Simulation summary

Within r²SCAN, a Zn atom (neighbours O at 1.98, 2.03, 2.05 and 2.09 Å; H at 1.78 Å; nearest metal Zn at 2.85 Å; 1.78 Å from the defect) at interstitial H (charge 0; as H on metal; nearest metals Zn at 1.8 Å, In at 2.2 Å, In at 3.0 Å, Zn at 3.1 Å and Zn at 3.3 Å) in low-density a-InGaZnO4 model with ρ = 5.53 g·cm⁻³ (remark: a learned potential made the glass; the structure isn't a minimum in HSE06; the isotropic part lacks core polarization; this form is never the stable one in HSE06) is found to have an isotropic ⁶⁷Zn hyperfine coupling of -42.1 MHz, a principal ⁶⁷Zn hyperfine value (smallest in size) of -32.9 MHz, a principal ⁶⁷Zn hyperfine value (middle in size) of -39.5 MHz and a principal ⁶⁷Zn hyperfine value (largest in size) of -54.0 MHz.